First-principles data

## cubic Ga3AlP4 [P-43m, No. 215], Ir atom occupying an Al lattice site, ordered alloy
HSE06 results
remark: spin-orbit coupling matters here, and is left out; less sure for a partly filled d or f shell; a charge may not be stable
(-1/-2) level relative to the valence band maximum: 2.10 eV
(-1/-2) level's depth below the conduction band minimum: 0.19 eV

## V2AlC [P63/mmc], Ni on Al's site
optB86b-vdW on r²SCAN geometries results
remark: not checked against measurements
dissolution energy of Ni with elemental bulk Ni and Al as reference states: 0.74 eV

## CH3OH* → CH2OH* + H* on the Mo/Si-terminated (110) surface of tetragonal MoSi2
rev-vdW-DF2 results
remark: not checked against measurements
reaction energy at infinite separation of the adsorbed species: 0.48 eV

## InGaZnO4 (amorphous, quench rate = 3 K/ps), In atom (bonded to 6 O; 3.44 Å from the defect) at an O vacancy with one H 2.3 Å away (charge -1; as H on metal; the missing O was bonded to 2 In and 1 Ga; the metals nearest to the vacant site are Ga at 1.4 Å, In at 1.8 Å, In at 2.2 Å, Ga at 3.3 Å and Zn at 3.5 Å)
r2SCAN results
remark: not checked against measurements; a learned potential made the glass; metals trap two of the electrons, and in HSE06 such forms are almost never as stable as charge +1; without the cell's charged background, about 0.2 eV higher per unit of positive charge; with the core hole its sign may differ
In 1s binding energy shift in the initial-state approximation, relative to the In mean in the pristine film: -0.17 eV
In 1s binding energy shift in the initial-state approximation, relative to the same atom without the defect: -0.01 eV

## monoclinic hafnium oxide [P2_1/c, No. 14], In–Sc defect pair (In_Hf–Sc_Hf), charge -1, spin 1/2, about C1 symmetry, nucleus: Hf with 7 O at 2.05 to 2.25 Å, 2.1 Å from the atom with the most spin
r²SCAN on HSE06 geometries results
remark: a lower, rearranged state exists
net spin within the atom's Voronoi cell: -0.009 electrons

## gas-phase protolysis of cyclopentadienylindium(I) with N2H4 to In(NH2NH) + CpH
transition-state theory with Eckart tunneling on r²SCAN-D4//ωB97X-D3(BJ) results
remark: the same calculation in ωB97M-V missed its lab check on rates
log10 of the bimolecular rate constant in cm³/(molecule·s) at 100 °C (high-pressure limit): -25.5
log10 of the bimolecular rate constant in cm³/(molecule·s) at 200 °C (high-pressure limit): -23.0
log10 of the bimolecular rate constant in cm³/(molecule·s) at 300 °C (high-pressure limit): -21.3
log10 of the bimolecular rate constant in cm³/(molecule·s) at 400 °C (high-pressure limit): -20.0

## amorphous indium gallium zinc oxide with an atomic ratio of In:Ga:Zn = 10:1:1, In atom (with a share of the trapped electrons; neighbours O at 2.17, 2.21, 2.34, 2.51 and 2.58 Å; nearest metal In at 3.06 Å; 2.91 Å from the defect) at interstitial H (charge -1; as a hydroxyl; nearest metals In at 2.3 Å, Zn at 2.4 Å, In at 2.5 Å, In at 2.7 Å and In at 2.9 Å)
r2SCAN results
remark: not checked against measurements; a learned potential made the glass; it may ionize in a larger cell; metals trap two of the electrons, and in HSE06 such forms are almost never as stable as charge +1; includes a lasting rearrangement of the glass; without the cell's charged background, about 0.2 eV higher per unit of positive charge; with the core hole its sign may differ
In 1s binding energy shift in the initial-state approximation, relative to the In mean in the pristine film: 0.35 eV
In 1s binding energy shift in the initial-state approximation, relative to the same atom without the defect: 0.17 eV

## F diffusion along the Σ11 (332)[1-10] symmetric tilt grain boundary in bcc W
PBEsol results
remark: the same calculation in r2SCAN missed its lab check
F interstitial migration barrier along [1-10]: 2.56 eV
F interstitial migration barrier along [11-3]: 0.96 eV

## amorphous indium gallium zinc oxide with an atomic ratio of In:Ga:Zn = 3:1:1, O atom (bonded to 1 In, 1 Ga and 1 Zn at 1.89 to 2.09 Å), defect-free, melt-quenched sample 6
HSE06 on r²SCAN geometries results
remark: such values missed their lab check; a learned potential made the glass
electric quadrupole coupling constant C_Q of the O-17 nucleus: 5.04 MHz

## interstitial O near the interface of amorphous HfO2 on amorphous InGa3Zn2O8, 0.1 Å into the amorphous HfO2 from interface 2, bonded to 1 Hf + 2 O at charge +2, bonded to 2 Hf + 1 In at charge -2
r2SCAN results
remark: one site in one model; the glass itself may hold the carrier; not converged with the cell's size; the same calculation in HSE06 missed its lab check
trap energy ET − EV for the 0/-2 transition, with respect to the a-InGa3Zn2O8 valence band: 0.92 eV

## non-crystalline In2O3, O atom (bonded to 4 In at 2.12 to 2.42 Å), defect-free, melt-quenched sample 6
r2SCAN results
remark: such values missed their lab check; a learned potential made the glass
electric quadrupole coupling constant C_Q of the O-17 nucleus: 1.67 MHz
electric-field-gradient (EFG) asymmetry η: 0.24

## unmodified gold (111), ordered monolayer of the alcohol C4H10O (R-OH → RO* + ½ H2, R = butyl), 3.92 molecules per square nanometre, with 2 in the computational cell
rev-vdW-DF2 results
remark: this kind of calculation missed its lab check; without the herringbone reconstruction
SAM thickness (uncoated surface's top atom to molecules' top atom, H atoms excluded): 5.2 Å